Calculated properties

rocksalt yttrium nitride, C on the N site, 1 of 16 replaced by DFT (r2SCAN) (remark: doubtful: the moment doesn't fit the electron count, so bands are partly filled on this k-mesh) => net spin moment of the cell 0.778 μB, largest spin moment on one atom 0.207 μB
Mg5ZnO6 (space group Pmmm, orthorhombic), N on the O site (site 3 of 4), 1 of 24 replaced by DFT (LDA) => net spin moment of the cell 1 μB, largest spin moment on one atom 0.395 μB